Calculated properties

crystal  space group  case  method  remark  result
Sb3B5N8  P3m1, no. 156  -  r2SCAN+D3(BJ)-ATM+SOC  -  average DOS within approximately ±0.4 eV of the Fermi level 0.082 states/eV per atom
Fe3O5  Amm2  -  PBE  doubtful  average DOS within approximately ±0.4 eV of the Fermi level 0.728 states/eV per atom
V5Mn5Si6  P31m, no. 157  -  r2SCAN  not the ground state; doubtful  average DOS within approximately ±0.4 eV of the Fermi level 0.651 states/eV per atom; spin polarisation near the Fermi level 8.18 %; maximum local spin moment 3.105 μB
TiMn2  P6_3/mmc, no. 194  -  RPBE  -  average DOS within approximately ±0.4 eV of the Fermi level 1.349 states/eV per atom
Mo3ReS4Se4  P3m1, no. 156  (0001) plane strained biaxially by +2%  PBE+D3(BJ)  doubtful  average DOS within approximately ±0.4 eV of the Fermi level 0.298 states/eV per atom
ZrNb2N3  C2/m, no. 12  -  PBE  -  average DOS within approximately ±0.4 eV of the Fermi level 0.416 states/eV per atom
orthorhombic Ba2LaCu3O7  -  (001) plane strained biaxially by -1.5%  PBE  doubtful  average DOS within approximately ±0.4 eV of the Fermi level 0.356 states/eV per atom
Zr2CN  Fd-3m, no. 227  -  LAK  -  average DOS within approximately ±0.4 eV of the Fermi level 0.237 states/eV per atom
Y2Co8GaAl  Cmmm, no. 65  -  PBEsol  -  average DOS within approximately ±0.4 eV of the Fermi level 1.345 states/eV per atom; spin polarisation near the Fermi level -56.82 %; maximum local spin moment 1.165 μB
Ru6PdNiSi4  Pm, no. 6  -2.25% (001) biaxial strain, out-of-plane dimension fixed  PBE  -  average DOS within approximately ±0.4 eV of the Fermi level 0.767 states/eV per atom; E(ε) − E(0) 22.43 meV atom⁻¹; half-trace of the in-plane stress tensor (compression negative) -12.68 GPa
CdCrSSe  R3m  -  PBEsol  -  average DOS within approximately ±0.4 eV of the Fermi level 0.338 states/eV per atom; maximum local spin moment 3.014 μB
hexagonal Mg2Ni  P6222  +2.4% biaxial strain in the (11-20) plane  LDA  -  average DOS within approximately ±0.4 eV of the Fermi level 0.535 states/eV per atom